Relaxed structures from a DFT study of these cases:
- an O vacancy with added H near the interface of amorphous Al2O3 on monolayer WSe2
- an O vacancy near the interface of amorphous Al2O3 on monolayer WSe2

They can include metastable forms and reference structures, such as a clean host or a free molecule. Learned potentials proposed many of the starting structures, and made any amorphous part.

A periodic cell (Al64H9O99Se32W16, charge +1), relaxed in r2SCAN+rVV10:
220
Lattice="13.1978 0 0 0 11.4296 0 0 0 19.3007" pbc="T T T"
Se 4.364 1.366 1.505
Se 7.674 1.376 1.496
Se 2.714 4.21 1.51
Se 6.02 4.21 1.507
Se 1.072 7.079 1.512
Se 4.377 7.061 1.481
Se 7.681 7.06 1.48
Se 10.974 7.081 1.507
Se 2.721 9.941 1.492
Se 6.017 9.939 1.467
Se 9.327 9.947 1.5
Se 12.63 9.96 1.502
Se 1.09 1.348 1.56
Se 10.971 1.358 1.573
Se 9.306 4.225 1.551
Se 12.617 4.228 1.55
W 4.378 8.974 3.14
W 7.652 8.967 3.135
W 2.74 0.401 3.19
W 6.023 0.412 3.154
W 9.297 0.429 3.184
W 12.631 0.404 3.216
W 1.082 3.268 3.207
W 4.368 3.268 3.18
W 7.659 3.262 3.193
W 10.962 3.281 3.209
W 2.74 6.116 3.165
W 6.028 6.122 3.162
W 9.322 6.138 3.183
W 12.612 6.134 3.189
W 1.078 8.996 3.167
W 10.997 8.977 3.16
Se 4.388 1.359 4.844
Se 6.01 4.229 4.849
Se 1.09 7.081 4.809
Se 4.387 7.079 4.819
Se 7.661 7.087 4.833
Se 2.747 9.912 4.831
Se 6.015 9.935 4.802
Se 9.311 9.915 4.759
Se 1.093 1.356 4.868
Se 7.642 1.358 4.856
Se 10.944 1.374 4.87
Se 2.732 4.225 4.862
Se 9.3 4.231 4.861
Se 12.626 4.233 4.871
Se 10.969 7.091 4.855
Se 12.626 9.92 4.854
H 9.442 9.864 6.867
H 1.17 7.545 7.029
H 1.494 11.159 7.117
H 9.363 6.206 7.484
Al 10.61 1.62 7.732
O 12.168 0.695 7.792
O 6.631 8.864 7.822
O 9.252 10.005 7.817
O 1.248 10.572 7.841
H 6.975 7.935 7.875
O 1.384 2.268 7.985
O 9.298 5.391 7.988
O 1.082 7.618 8
O 3.96 7.257 8.124
O 11.526 3.123 8.25
O 6.683 6.011 8.22
O 6.531 0.118 8.262
O 7.028 3.221 8.284
O 11.905 5.913 8.316
O 11.876 8.974 8.262
O 4.242 1.751 8.397
Al 4.951 8.695 8.545
Al 7.61 10.26 8.479
Al 12.992 2.139 8.56
O 4.247 4.502 8.559
O 4.02 10.164 8.566
Al 12.741 10.57 8.628
Al 5.323 3.119 8.729
Al 12.605 7.392 8.708
Al 7.797 4.828 8.846
Al 10.769 4.718 8.878
Al 5.141 6.103 8.945
Al 4.953 0.218 8.975
Al 8.333 2.161 8.964
Al 2.453 7.216 9.037
Al 2.59 1.898 9.119
Al 10.394 9.532 9.147
Al 2.239 10.192 9.354
O 9.263 3.609 9.537
O 2.053 5.719 9.817
O 11.317 10.882 9.815
O 5.598 7.848 9.906
O 2.607 0.359 10.044
O 9.809 8.134 9.976
O 0.561 9.947 10.003
O 8.304 10.223 10.119
Al 3.347 4.527 10.167
O 2.716 8.551 10.196
O 13.055 1.655 10.279
O 7.749 1.48 10.47
O 2.409 3.042 10.493
O 5.366 3.103 10.513
O 13.053 7.305 10.475
O 5.044 0.429 10.72
O 7.494 4.872 10.675
O 10.566 5.382 10.678
O 4.717 5.64 10.672
Al 0.797 5.862 11.138
Al 11.855 0.576 11.191
Al 8.541 8.764 11.229
Al 9.136 4.322 11.278
O 13.14 4.287 11.278
Al 10.713 7.13 11.337
Al 8.524 0.104 11.438
Al 6.171 1.646 11.431
Al 13.06 9.141 11.427
Al 0.818 2.623 11.592
Al 5.891 4.537 11.59
Al 5.66 7.559 11.586
Al 3.453 0.461 11.684
O 10.151 0.79 11.727
O 11.4 8.714 11.902
O 9.058 7.256 12.034
Al 2.884 8.521 11.994
O 6.861 8.768 12.049
O 10.336 3.324 12.175
Al 11.634 4.544 12.23
O 12.592 10.73 12.287
O 1.907 6.037 12.446
O 3.511 10.202 12.41
O 7.031 0.326 12.501
O 9.016 9.94 12.531
O 1.759 0.882 12.559
O 6.544 3.092 12.644
O 6.344 6.207 12.631
O 1.208 8.71 12.56
O 12.461 1.722 12.697
O 11.638 6.298 12.704
O 4.265 7.635 12.661
O 4.182 1.721 12.821
O 4.448 4.58 13.038
O 1.688 3.323 13.112
O 8.645 4.934 13.137
Al 8.013 6.569 13.184
Al 10.742 9.839 13.192
Al 10.506 1.779 13.279
Al 0.223 0.371 13.532
Al 2.512 4.965 13.715
Al 7.276 9.465 13.673
O 8.658 2.049 13.834
Al 4.913 6.271 13.816
Al 2.647 1.803 13.921
Al 5.103 3.011 13.905
Al 7.849 3.598 13.904
O 12.119 4.121 13.879
Al 7.421 0.847 14.121
Al 3.857 10.216 14.146
O 10.751 11.361 14.12
Al 11.73 6.921 14.341
Al 1.088 8.828 14.308
Al 0.388 3.405 14.434
O 7.808 7.852 14.385
O 10.871 8.522 14.474
O 5.501 9.796 14.62
O 3.469 6.035 14.824
O 0.406 10.402 14.755
O 7.845 10.727 14.8
O 3.236 0.29 14.885
O 6.05 1.631 14.923
O 0.86 1.716 14.901
O 6.462 4.147 14.866
O 2.789 8.946 14.863
O 10.901 2.175 15.04
O 3.578 3.035 14.971
O 0.136 7.504 14.992
O 1.315 4.78 15.072
Al 11.124 3.917 15.379
O 11.022 5.804 15.527
O 5.756 6.776 15.467
Al 10.573 0.509 15.802
O 9.332 4.045 15.969
Al 7.477 7.471 16.135
Al 10.482 8.784 16.213
O 12.722 3.475 16.286
Al 4.294 6.269 16.346
Al 5.685 9.998 16.412
O 8.888 1.053 16.465
O 12.178 0.388 16.613
Al 6.523 4.551 16.57
O 9.312 7.554 16.598
O 9.844 10.327 16.587
Al 0.123 10.433 16.59
Al 8.158 10.775 16.564
Al 3.136 0.363 16.659
Al 5.997 1.612 16.701
Al 0.227 1.722 16.716
Al 3.531 3.32 16.726
Al 0.809 4.68 16.75
Al 9.574 5.787 16.725
Al 2.946 8.807 16.68
Al 0.117 7.667 16.821
O 7.094 9.064 16.832
O 7.675 5.819 16.926
Al 8.874 2.682 17.043
O 4.746 4.639 17.003
O 12.077 8.923 16.962
O 3.994 10.227 16.977
O 6.512 0.002 17.094
O 1.441 0.357 17.126
O 1.272 9.032 17.056
O 4.25 1.714 17.172
O 7.058 2.954 17.263
O 1.929 3.453 17.367
O 3.639 7.434 17.37
O 0.298 6.125 17.526
O 10.14 2.755 18.25
O 10.448 5.371 18.204
H 11.368 5.669 18.2
O 12.701 2.08 18.442
H 11.7 2.253 18.357
H 10.344 3.717 18.398
H 13.063 2.851 18.904

A periodic cell (Al64H9O99Se32W16, charge +1), relaxed in r2SCAN+rVV10:
220
Lattice="13.1978 0 0 0 11.4296 0 0 0 19.3007" pbc="T T T"
Se 4.003 1.011 1.544
Se 7.319 1.02 1.542
Se 4.011 6.702 1.524
Se 7.321 6.712 1.537
Se 2.354 9.583 1.534
Se 5.661 9.584 1.516
Se 8.97 9.587 1.543
Se 0.726 0.994 1.597
Se 10.617 1.017 1.578
Se 2.351 3.857 1.556
Se 5.659 3.858 1.55
Se 8.957 3.879 1.582
Se 12.248 3.898 1.62
Se 0.699 6.724 1.57
Se 10.612 6.744 1.588
Se 12.256 9.595 1.561
W 2.377 0.047 3.227
W 5.661 0.059 3.197
W 8.954 0.058 3.219
W 12.262 0.056 3.245
W 4.006 2.913 3.222
W 7.307 2.915 3.227
W 2.372 5.763 3.212
W 5.662 5.769 3.206
W 8.957 5.782 3.238
W 0.713 8.639 3.217
W 4.014 8.615 3.177
W 7.305 8.626 3.189
W 10.611 8.642 3.235
W 0.719 2.916 3.251
W 10.599 2.918 3.251
W 12.25 5.79 3.262
Se 5.647 9.576 4.844
Se 0.726 1.002 4.899
Se 4.025 1.005 4.886
Se 7.3 1.005 4.883
Se 10.592 1.005 4.902
Se 2.371 3.87 4.905
Se 5.655 3.87 4.888
Se 8.942 3.869 4.908
Se 12.258 3.87 4.923
Se 0.732 6.73 4.878
Se 4.019 6.723 4.862
Se 7.295 6.74 4.879
Se 10.597 6.747 4.917
Se 2.39 9.557 4.864
Se 8.932 9.576 4.868
Se 12.267 9.585 4.902
H 1.347 7.493 7.01
H 1.709 11.132 7.126
H 9.508 6.168 7.387
O 12.237 0.648 7.745
H 7.299 8.174 7.825
O 6.899 9.072 7.815
O 1.439 10.54 7.839
O 1.42 2.159 7.921
O 9.446 5.385 7.941
O 9.573 10.473 7.883
O 1.296 7.625 7.975
O 4.192 7.358 8.125
Al 10.478 0.648 8.209
O 6.876 6.063 8.2
O 6.692 0.323 8.311
O 7.168 3.261 8.312
O 11.984 6.09 8.298
O 12.075 9.036 8.315
O 4.338 1.813 8.396
O 11.734 3.318 8.389
Al 7.862 10.513 8.433
Al 12.985 2.18 8.464
O 4.444 4.595 8.509
Al 5.22 8.785 8.527
O 4.207 10.201 8.609
Al 12.951 10.623 8.59
Al 5.455 3.167 8.695
Al 12.826 7.462 8.706
Al 10.945 4.794 8.834
Al 7.958 4.873 8.842
Al 8.539 2.236 8.919
Al 5.348 6.18 8.926
Al 5.089 0.294 8.978
Al 2.679 7.231 9.012
Al 2.645 1.904 9.058
Al 10.543 9.531 9.058
Al 2.397 10.182 9.385
O 9.348 3.695 9.592
O 11.316 11.052 9.719
O 2.282 5.732 9.815
O 5.861 7.931 9.888
O 9.77 8.258 9.902
O 2.692 0.382 10.018
O 0.671 10.05 10.024
Al 3.6 4.5 10.135
O 13.15 1.716 10.248
O 2.812 8.535 10.226
O 8.219 10.388 10.171
O 2.496 3.09 10.407
O 5.314 3.248 10.516
O 0.083 7.398 10.459
O 7.817 1.707 10.579
O 5.105 0.48 10.721
O 7.598 4.96 10.692
O 10.673 5.521 10.653
O 4.875 5.771 10.663
Al 1.001 5.959 11.075
Al 11.932 0.713 11.171
H 8.206 2.358 11.184
Al 8.529 8.898 11.183
O 0.101 4.434 11.285
Al 9.258 4.508 11.289
Al 10.726 7.251 11.293
Al 13.155 9.209 11.406
Al 8.568 0.134 11.513
Al 0.948 2.74 11.484
Al 5.929 1.755 11.642
Al 6.025 4.654 11.609
Al 5.738 7.631 11.568
Al 3.482 0.428 11.656
O 10.194 0.926 11.678
O 11.457 8.829 11.759
O 9.089 7.391 11.984
Al 2.855 8.303 12.048
O 6.897 8.876 12.096
O 10.444 3.474 12.17
Al 11.755 4.698 12.179
O 12.612 10.821 12.272
O 2.107 6.341 12.402
O 3.527 10.199 12.397
O 7.064 0.462 12.527
O 1.857 0.983 12.534
O 9.113 10.051 12.483
O 6.576 3.207 12.641
O 1.228 8.814 12.593
O 12.527 1.822 12.673
O 6.449 6.299 12.653
O 11.685 6.446 12.675
O 4.395 7.717 12.707
O 4.329 1.765 12.752
O 1.839 3.463 13.03
O 4.52 4.721 13.066
Al 10.844 9.978 13.109
Al 10.592 1.901 13.238
O 8.778 5.098 13.163
Al 8.099 6.712 13.183
Al 0.309 0.49 13.498
Al 2.659 5.126 13.668
Al 7.237 9.559 13.72
O 8.745 2.197 13.762
O 12.247 4.261 13.827
Al 2.786 1.908 13.868
Al 5.041 6.396 13.852
Al 5.283 3.205 13.967
O 10.793 0.063 14.076
Al 7.518 1.003 14.131
Al 3.9 10.262 14.109
Al 8.19 3.819 14.184
Al 0.524 3.533 14.343
Al 11.788 7.045 14.309
Al 1.13 8.957 14.327
O 7.871 7.97 14.399
O 10.952 8.661 14.411
O 5.543 9.865 14.643
O 0.468 10.541 14.739
O 3.338 0.381 14.842
O 0.975 1.855 14.844
O 3.569 6.172 14.837
O 7.886 10.841 14.773
O 6.15 1.78 14.949
O 3.706 3.125 14.941
O 6.599 4.293 14.887
O 2.831 9.033 14.884
O 10.976 2.312 14.996
O 1.426 4.917 14.993
O 0.179 7.62 14.99
Al 11.25 4.033 15.314
O 11.048 5.89 15.463
O 5.849 6.881 15.522
Al 10.643 0.644 15.757
O 9.289 4.113 15.79
Al 7.556 7.594 16.147
O 12.814 3.611 16.226
Al 10.553 8.941 16.154
O 8.914 1.185 16.363
Al 4.361 6.394 16.372
Al 5.738 10.106 16.434
Al 8.215 10.891 16.532
Al 3.213 0.474 16.619
O 12.254 0.543 16.559
Al 6.59 4.689 16.601
O 9.407 7.689 16.563
O 9.91 10.476 16.554
Al 0.188 10.581 16.574
Al 6.069 1.727 16.721
Al 0.332 1.872 16.668
Al 3.611 3.421 16.695
Al 0.898 4.812 16.676
Al 9.642 5.925 16.673
Al 2.997 8.925 16.7
Al 0.166 7.802 16.816
O 7.17 9.188 16.827
O 7.784 5.933 16.926
O 12.133 9.068 16.923
Al 8.919 2.786 17.008
O 4.813 4.75 17
O 4.05 10.342 16.983
O 6.578 0.112 17.092
O 1.517 0.484 17.075
O 1.319 9.164 17.053
O 4.319 1.823 17.16
O 7.125 3.081 17.281
O 1.994 3.556 17.281
O 3.702 7.559 17.391
O 0.365 6.24 17.467
O 10.233 2.838 18.137
O 10.493 5.397 18.108
H 11.407 5.707 18.175
H 11.818 2.344 18.328
H 10.419 3.792 18.347
O 12.815 2.19 18.394
H 13.172 2.916 18.926

A periodic cell (Al64H9O99Se32W16, charge +3), relaxed in HSE06+D3(BJ):
220
Lattice="13.1978 0 0 0 11.4296 0 0 0 19.3007" pbc="T T T"
Se 4.339 6.512 1.546
Se 5.994 9.4 1.542
Se 1.031 0.837 1.596
Se 4.335 0.838 1.561
Se 7.641 0.84 1.584
Se 2.675 3.677 1.589
Se 5.994 3.676 1.589
Se 9.284 3.702 1.638
Se 1.025 6.534 1.603
Se 7.654 6.525 1.577
Se 10.94 6.556 1.639
Se 2.675 9.403 1.552
Se 9.296 9.397 1.582
Se 12.578 9.412 1.595
Se 10.927 0.843 1.657
Se 12.569 3.73 1.678
W 4.332 2.73 3.237
W 2.703 5.583 3.234
W 5.986 5.589 3.228
W 4.343 8.426 3.179
W 7.633 8.439 3.213
W 1.04 8.452 3.228
W 2.693 11.316 3.216
W 5.978 11.306 3.213
W 1.042 2.733 3.273
W 7.633 2.733 3.265
W 10.92 2.769 3.303
W 9.281 5.6 3.278
W 12.585 5.616 3.302
W 10.937 8.462 3.268
W 9.246 11.281 3.252
W 12.616 11.298 3.266
Se 2.724 9.393 4.825
Se 5.957 9.386 4.833
Se 1.071 0.826 4.904
Se 4.338 0.822 4.878
Se 7.602 0.815 4.899
Se 10.904 0.806 4.871
Se 2.701 3.688 4.909
Se 5.968 3.693 4.895
Se 9.255 3.699 4.944
Se 12.601 3.698 4.947
Se 4.348 6.547 4.87
Se 1.077 6.557 4.89
Se 7.61 6.559 4.891
Se 10.924 6.569 4.939
Se 9.252 9.374 4.894
Se 12.614 9.397 4.906
H 2.276 10.173 6.899
H 1.184 7.187 7.081
Al 10.889 0.647 7.35
H 9.25 6.269 7.383
H 7.327 8.65 7.625
O 12.513 0.054 7.7
O 6.885 9.489 7.828
O 1.823 10.132 7.751
O 1.294 2.11 7.925
O 9.641 10.837 7.86
O 11.262 2.211 7.966
O 9.196 5.525 7.982
O 1.068 7.47 8.01
O 6.629 6.203 8.082
O 4.042 7.649 8.117
O 11.969 8.803 8.234
Al 0.094 10.018 8.192
O 11.9 5.661 8.32
O 4.254 2.001 8.401
O 6.856 3.495 8.361
O 6.957 0.838 8.468
Al 12.913 1.776 8.462
O 4.144 4.891 8.511
Al 5.206 8.994 8.522
Al 7.935 10.813 8.485
Al 5.145 3.489 8.713
Al 12.603 7.148 8.727
O 4.373 10.498 8.655
Al 7.67 5.065 8.805
Al 5.158 6.415 8.889
Al 5.178 0.607 9.025
Al 10.531 4.845 8.961
Al 2.549 7.401 9.049
Al 10.582 9.648 8.965
Al 2.537 2.038 9.071
Al 7.884 2.387 9.242
Al 2.503 10.322 9.42
O 9.234 3.594 9.467
O 5.86 8.073 9.801
O 0.668 9.968 9.85
O 2.144 5.96 9.946
O 9.765 8.447 9.877
O 11.224 11.011 9.938
O 2.637 0.52 10.039
O 13.034 1.853 10.245
Al 3.455 4.717 10.241
O 2.867 8.727 10.223
O 8.248 10.589 10.187
O 2.339 3.255 10.377
H 10.4 11.26 10.398
O 5.03 3.574 10.505
O 12.908 7.317 10.473
O 7.476 4.999 10.617
O 10.42 5.566 10.642
O 4.787 6.045 10.649
O 5.089 0.725 10.752
O 7.655 1.812 10.831
Al 0.827 6.04 11.193
Al 8.459 9.025 11.154
Al 11.964 0.846 11.262
Al 9.068 4.462 11.324
O 13.126 4.495 11.302
Al 10.707 7.358 11.316
Al 13.083 9.41 11.384
Al 0.859 2.888 11.491
Al 5.633 7.677 11.478
Al 8.447 0.343 11.627
Al 5.864 4.784 11.618
Al 3.46 0.66 11.676
O 10.172 0.956 11.675
Al 6.056 1.77 11.818
O 9.03 7.512 11.933
O 11.428 8.957 11.918
Al 2.904 8.7 12.03
O 6.806 8.94 12.011
O 10.346 3.504 12.14
O 12.824 11.001 12.141
Al 11.616 4.732 12.238
O 3.514 10.404 12.389
O 1.846 1.12 12.534
O 1.866 6.271 12.532
O 1.201 8.875 12.491
O 8.96 10.135 12.506
O 6.344 6.386 12.609
O 4.297 7.84 12.646
O 6.975 0.431 12.726
O 12.464 1.91 12.717
O 6.49 3.353 12.655
O 11.515 6.472 12.699
O 4.304 1.902 12.807
O 4.414 4.828 13.026
O 1.721 3.527 13.061
O 8.626 5.145 13.072
Al 8.005 6.802 13.104
Al 10.498 1.968 13.238
Al 10.587 9.923 13.237
Al 0.322 0.571 13.491
Al 7.135 9.662 13.639
O 8.654 2.238 13.688
Al 2.522 5.172 13.733
Al 4.905 6.509 13.81
Al 2.705 2.03 13.893
O 12.112 4.302 13.874
Al 5.168 3.296 13.962
Al 7.978 3.844 14.049
O 10.714 0.055 14.054
Al 3.826 10.41 14.132
Al 1.043 8.977 14.246
Al 7.555 1.02 14.343
Al 11.643 7.071 14.34
O 7.769 8.033 14.338
Al 0.402 3.577 14.374
O 10.76 8.654 14.496
O 5.452 9.959 14.615
O 0.397 10.57 14.674
O 3.244 0.501 14.845
O 0.888 1.901 14.849
O 3.464 6.243 14.831
O 2.749 9.123 14.792
O 7.836 10.78 14.815
O 6.467 4.36 14.872
O 0.052 7.677 14.93
O 6.097 1.851 14.957
O 10.86 2.322 15
O 3.61 3.243 14.952
O 1.314 4.927 15.058
Al 11.113 4.055 15.353
O 10.927 5.919 15.5
O 5.734 6.982 15.453
Al 10.544 0.65 15.728
O 9.158 4.144 15.724
Al 7.43 7.644 16.081
O 8.706 1.209 16.154
Al 10.43 8.978 16.244
O 12.701 3.612 16.26
Al 4.29 6.46 16.346
Al 5.636 10.147 16.404
O 12.157 0.537 16.5
Al 0.106 10.593 16.508
Al 3.105 0.543 16.617
Al 0.202 1.865 16.647
Al 6.494 4.71 16.584
O 9.273 7.73 16.601
Al 2.911 8.974 16.616
O 9.81 10.545 16.639
Al 8.091 10.855 16.558
Al 5.957 1.765 16.716
Al 3.515 3.503 16.717
Al 0.784 4.828 16.727
Al 9.489 5.956 16.668
Al 0.073 7.83 16.764
O 7.047 9.214 16.834
Al 8.785 2.796 16.882
O 7.646 5.985 16.873
O 12.047 9.1 16.917
O 3.942 10.403 16.919
O 4.731 4.824 17
O 1.234 9.183 16.963
O 6.473 0.146 17.093
O 1.409 0.505 17.05
O 4.213 1.886 17.156
O 7.025 3.111 17.267
O 1.921 3.633 17.349
O 3.641 7.645 17.344
O 0.251 6.288 17.452
O 10.084 2.735 18.027
O 10.285 5.335 18.1
H 11.18 5.669 18.211
H 11.712 2.232 18.313
H 10.258 3.674 18.277
O 12.698 2.102 18.395
H 13.028 2.832 18.935

A periodic cell (Al64H9O99Se32W16, charge +1), relaxed in HSE06+D3(BJ):
220
Lattice="13.1978 0 0 0 11.4296 0 0 0 19.3007" pbc="T T T"
Se 4.056 1.032 1.618
Se 7.376 1.037 1.641
Se 2.397 3.874 1.623
Se 5.715 3.877 1.627
Se 0.741 6.747 1.634
Se 4.062 6.725 1.586
Se 7.375 6.74 1.619
Se 2.399 9.609 1.602
Se 5.717 9.609 1.599
Se 9.019 9.621 1.648
Se 12.294 9.63 1.648
Se 0.76 1.017 1.674
Se 10.657 1.041 1.706
Se 9.008 3.901 1.672
Se 12.291 3.909 1.692
Se 10.653 6.771 1.668
W 4.059 8.635 3.232
W 2.426 0.071 3.283
W 5.706 0.082 3.269
W 8.99 0.078 3.327
W 12.319 0.078 3.337
W 0.768 2.94 3.312
W 4.053 2.935 3.279
W 7.354 2.937 3.303
W 10.648 2.959 3.339
W 2.421 5.784 3.26
W 5.71 5.794 3.264
W 9.003 5.806 3.31
W 12.298 5.811 3.317
W 7.354 8.648 3.268
W 0.76 8.664 3.272
W 10.66 8.668 3.316
Se 4.066 1.031 4.932
Se 2.423 3.9 4.947
Se 5.692 3.899 4.934
Se 4.063 6.744 4.9
Se 0.787 6.753 4.906
Se 7.334 6.758 4.934
Se 2.439 9.577 4.903
Se 5.681 9.593 4.895
Se 8.979 9.585 4.949
Se 0.795 1.031 4.951
Se 7.325 1.033 4.953
Se 10.643 1.044 4.986
Se 8.979 3.902 4.97
Se 12.322 3.907 4.975
Se 10.65 6.766 4.969
Se 12.328 9.596 4.961
H 1.221 7.457 7.029
H 1.687 11.085 7.088
H 9.514 6.146 7.391
O 12.354 0.523 7.713
Al 10.656 1.071 7.71
H 9.11 1.719 7.784
H 7.331 8.401 7.84
O 1.47 10.518 7.832
O 1.395 2.284 7.95
O 9.383 5.356 7.914
O 6.908 9.279 7.859
O 1.155 7.564 7.992
O 9.663 10.846 7.95
O 4.123 7.47 8.088
O 11.397 2.81 8.221
O 6.784 6.11 8.16
O 6.987 3.391 8.265
O 11.995 5.772 8.309
O 12.005 8.943 8.282
O 6.831 0.588 8.369
O 4.305 1.904 8.376
Al 12.995 2.057 8.491
Al 5.194 8.874 8.515
Al 7.935 10.684 8.458
O 4.284 4.71 8.551
O 4.289 10.353 8.562
Al 12.964 10.485 8.614
Al 5.308 3.316 8.724
Al 12.662 7.294 8.687
Al 10.79 4.58 8.812
Al 7.863 4.931 8.808
Al 5.27 6.275 8.907
Al 5.146 0.439 8.96
Al 8.098 2.25 9.014
Al 2.604 7.336 8.99
Al 2.626 2.01 9.084
Al 10.56 9.699 9.074
Al 2.44 10.288 9.358
O 9.25 3.605 9.497
O 2.182 5.877 9.836
O 5.821 7.956 9.826
O 11.565 10.932 9.825
O 9.831 8.345 9.87
O 2.701 0.475 10.014
O 0.76 9.955 9.999
O 2.917 8.666 10.15
O 13.145 1.742 10.248
Al 3.461 4.671 10.199
O 8.307 10.421 10.156
O 2.468 3.183 10.433
O 5.351 3.279 10.513
O 13.05 7.313 10.456
O 7.789 1.666 10.611
O 7.565 4.968 10.635
O 10.598 5.427 10.616
O 4.845 5.832 10.649
O 5.132 0.572 10.697
Al 0.883 5.94 11.116
Al 8.574 8.905 11.15
Al 11.983 0.654 11.184
Al 9.192 4.372 11.226
O 0.005 4.382 11.255
Al 10.777 7.22 11.263
Al 13.138 9.241 11.401
Al 8.568 0.235 11.486
Al 6.168 1.769 11.523
Al 0.892 2.749 11.527
Al 5.736 7.616 11.508
Al 3.537 0.573 11.648
Al 5.98 4.671 11.573
O 10.249 0.849 11.676
O 9.108 7.369 11.907
O 11.466 8.815 11.856
Al 2.99 8.648 11.953
O 6.916 8.846 12.009
O 10.404 3.394 12.134
Al 11.68 4.635 12.183
O 12.742 10.818 12.252
O 1.98 6.085 12.427
O 3.603 10.317 12.369
O 7.063 0.404 12.539
O 1.885 0.977 12.526
O 1.306 8.765 12.5
O 9.052 10.026 12.516
O 6.613 3.224 12.626
O 6.424 6.3 12.6
O 4.351 7.737 12.601
O 12.556 1.799 12.663
O 11.639 6.38 12.664
O 4.319 1.83 12.772
O 4.524 4.694 12.999
O 1.778 3.4 13.063
O 8.721 5.039 13.081
Al 8.1 6.684 13.097
Al 10.591 1.855 13.227
Al 10.769 9.9 13.159
Al 0.35 0.463 13.486
Al 7.349 9.569 13.61
Al 2.602 5.043 13.691
O 8.73 2.137 13.776
O 12.191 4.205 13.832
Al 4.984 6.392 13.769
Al 2.75 1.913 13.87
Al 5.205 3.147 13.895
Al 7.947 3.702 13.867
O 10.811 0 14.062
Al 7.505 0.942 14.138
Al 3.941 10.324 14.104
Al 1.172 8.906 14.247
Al 11.78 6.998 14.294
O 7.903 7.947 14.318
Al 0.465 3.482 14.371
O 10.927 8.598 14.432
O 5.576 9.895 14.574
O 0.509 10.485 14.695
O 3.331 0.404 14.832
O 0.946 1.8 14.849
O 6.556 4.237 14.833
O 3.551 6.129 14.789
O 2.873 9.044 14.795
O 7.915 10.806 14.774
O 6.133 1.744 14.91
O 3.667 3.144 14.924
O 0.195 7.593 14.915
O 10.98 2.247 14.986
O 1.392 4.847 15.02
Al 11.205 3.991 15.332
O 5.838 6.883 15.399
O 11.096 5.875 15.491
Al 10.641 0.58 15.738
O 9.411 4.11 15.921
Al 7.561 7.562 16.059
O 12.808 3.541 16.239
Al 10.558 8.868 16.171
Al 4.397 6.369 16.297
O 8.956 1.133 16.396
Al 5.767 10.09 16.355
O 12.252 0.451 16.536
Al 6.619 4.629 16.532
O 9.394 7.634 16.548
Al 0.208 10.508 16.515
Al 8.232 10.846 16.524
Al 3.212 0.466 16.602
Al 0.277 1.786 16.649
Al 3.034 8.902 16.61
O 9.92 10.41 16.551
Al 6.077 1.7 16.68
Al 3.624 3.425 16.683
Al 0.894 4.758 16.697
Al 9.642 5.863 16.679
Al 0.195 7.747 16.741
O 7.171 9.15 16.777
O 7.753 5.911 16.853
O 12.163 9.006 16.895
O 4.07 10.33 16.908
Al 8.959 2.753 17.003
O 4.847 4.738 16.954
O 1.354 9.107 16.971
O 6.591 0.086 17.059
O 1.515 0.445 17.061
O 4.328 1.813 17.13
O 7.146 3.038 17.237
O 2.043 3.588 17.336
O 3.756 7.551 17.305
O 0.39 6.215 17.446
O 10.197 2.801 18.235
O 10.447 5.421 18.181
H 11.353 5.737 18.24
H 11.777 2.302 18.348
O 12.768 2.116 18.398
H 10.374 3.758 18.405
H 13.157 2.83 18.914
